{"formula": "orthorhombic Y3Cu3AlIn2", "sg": "Amm2", "xc": "DFT-r2SCAN", "remark": "doubtful: the reference from which the result counts may be unsound", "mixing enthalpy with respect to P-62m YCuIn and P-62m YCuAl [meV per atom]": 1.746}